Simulation summary

r2SCAN+rVV10 with HSE06 band edges run on bcc Cs (110)/hexagonal InN (11-20) contact (remark: this method failed a lab check: a barrier's change between two metals on one substrate) finished: n-SBH = -0.97 eV, p-SBH = 1.65 eV
r2SCAN with HSE06 band edges run on TiRu on Ge(001) (remark: this method failed its lab check) finished: n-SBH = 0.55 eV, p-SBH = 0.10 eV